| formula | space group | method | result |
|---|---|---|---|
| Zn₃Al₂ intermetallic | R3̄m | r2SCAN | interband part of Im ε(ω) at a photon energy of 3 eV 7.1; interband part of Im ε(ω) at a photon energy of 5 eV 1.8 |
| Ca₃Ni₆Zn₂ intermetallic | Im3̄m | r2SCAN | reflectance at a wavelength of 450 nm 58 %; reflectance at a wavelength of 550 nm 59 %; reflectance at a wavelength of 633 nm 56 %; reflectance at a wavelength of 650 nm 57 % |
| ScMg₂Ni₉ intermetallic | R3̄m | r2SCAN | shortest Ni–Ni distance 2.35 angstrom; minimum Sc–Ni interatomic distance 2.73 angstrom; minimum Mg–Ni interatomic distance 2.74 angstrom |
| YCr₂Al₂₀ intermetallic | Fd3̄m | r2SCAN | Y 4d PDOS at EF (states/eV/Y atom) 0.55; Cr 3d PDOS at EF (states/eV/Cr atom) 0.93; Al 3p PDOS at EF (states/eV/Al atom) 0.23 |
| C₂₈H₃₄CdN₆O₁₀ | P1̄ | r2SCAN+rVV10 | me* at 3° from the (010) plane normal 12 m_e; effective mass of electrons at an angle of 20° to [101] 29 m_e |
| TiTaSe₄ (titanium tantalum selenide) | C2/m | r2SCAN+rVV10 | volume per atom 22 Å³ per atom |
| Cs2RbCd2Cl7 | I4/mmm | r2SCAN+rVV10 | average partial charge on cesium by Bader partitioning 0.87 e; average partial charge on rubidium by Bader partitioning 0.89 e; average partial charge on cadmium by Bader partitioning 1.23 e; average partial charge on chlorine by Bader partitioning -0.73 e |
| Ba₂Ga₃Al₅ intermetallic | Ibam | r2SCAN | ratio of absorption cross-section to particle volume for a small sphere suspended in water at wavelengths of 400 to 700 nm 10 μm²/μm³; ratio of absorption cross-section to particle volume for a small sphere suspended in water at wavelengths of 700 to 1350 nm 4.4 μm²/μm³ |